Y₆Fe₂Ga in Immm | r2SCAN meta-GGA | compression modulus: 54 GPa
Rb2MnBr4 in I4/mmm | r2SCAN+U+rVV10 | compression modulus: 21 GPa
CaCrO(PO₄) in C2/c | r2SCAN+U | 3d orbital population per Cr atom (occupied states): 4.1 | band center ε_3d − E_VBM of occupied Cr states: -2.75 eV | 3p orbital population per P atom (occupied states): 1.0 | band center ε_3p − E_VBM of occupied P states: -7.49 eV | 2p orbital population per O atom (occupied states): 5.1 | band center ε_2p − E_VBM of occupied O states: -4.70 eV
BaCuBiAs in P4/nmm | r2SCAN+rVV10 | ΔE_f: -0.67 eV/atom
Cs2RbTl2Br7 in I4/mmm | r2SCAN+rVV10 | shortest Tl–Br distance: 2.84 Å | shortest Cs–Br distance: 3.55 Å | shortest Rb–Br distance: 3.97 Å
MgZr₂Ag in P4mm | r2SCAN meta-GGA | zz component of the Mg electric-field-gradient tensor in its principal axis system: -0.27 ×10²¹ V/m² | magnesium electric field gradient (EFG) asymmetry parameter: 0.00 | Mg NQCC (absolute value): 1.30 MHz | highest Mg NQR frequency: 0.390 MHz | zz component of the Ag electric-field-gradient tensor in its principal axis system: -1.52 ×10²¹ V/m² | silver electric field gradient (EFG) asymmetry parameter: 0.00
Pd₃Pt₃Al₂ in Pmmm | r2SCAN meta-GGA | interband ε_2 at 3 eV: 15 | interband ε_2 at 5 eV: 5.2
AgZn₅Al₂ in Pbam | r2SCAN meta-GGA | real permittivity ε′ at 633 nm: -31 | dielectric loss factor ε″ at 633 nm wavelength: 8.7
Rh₄Zn₂SnGe in P4/mmm | r2SCAN meta-GGA | second-order elastic constant C11: 288 GPa | second-order elastic constant C12: 134 GPa | second-order elastic constant C13: 179 GPa | second-order elastic constant C33: 236 GPa | second-order elastic constant C44: 89.4 GPa | second-order elastic constant C66: 103 GPa
K2MgSi3O8 in P1 | r2SCAN meta-GGA | E_g (r2SCAN, no SOC): 5.14 eV
Sc₄Ag₂AuIn in R3̄m | r2SCAN meta-GGA (remark: metallic, and in good metals electrons carry most of the heat) | K/μ: 2.65 | longitudinal sound velocity: 4.37 km/s | S-wave velocity V_S: 2.19 km/s | v_m: 2.46 km/s | T_D: 268 K | minimum lattice contribution to the thermal conductivity: 0.65 W m-1 K-1
Ba₂TiSe₅ in P2₁/c | r2SCAN+rVV10 shifted to the HSE06 gap | RI (λ = 589 nm, ⊥ ab plane): 2.80 | refractive index n_b at 589 nm: 3.36 | refractive index for 589 nm light polarised parallel to the a-axis: 3.39
CsPdPu₂S₄ in Cmcm | r2SCAN meta-GGA | zz component of the Cs electric-field-gradient tensor in its principal axis system: -5.16 ×10²¹ V/m² | cesium electric field gradient (EFG) asymmetry parameter: 0.89 | Cs NQCC (absolute value): 0.428 MHz | highest Cs NQR frequency: 0.084 MHz
BaLa₅In₆ in P2/m | r2SCAN meta-GGA | interband ε_2 at 3 eV: 10 | interband ε_2 at 5 eV: 5.7
TbNiSn in Pnma | r2SCAN meta-GGA | shortest Ni–Sn distance: 2.59 Å | shortest Tb–Ni distance: 3.00 Å
C₈HCsN₄O₂ in P1̄ | r2SCAN + SOC | energy separation of the spin-split valence bands: 0.00 meV | valence-band linear Rashba/Dresselhaus spin-splitting coefficient: 0.00 eV Å | CB spin splitting: 0.00 meV | k-linear conduction-band spin-splitting coefficient: 0.00 eV Å